SrScIr [P4/nmm, tetragonal] by DFT (r2SCAN) => density 7.03 g cm⁻³, signed distance to the hull of all other phases (positive above) 104 meV atom⁻¹, atomization energy per atom 4.96 eV per atom, electronic density of states at the Fermi level N(EF) 0.42 per eV per atom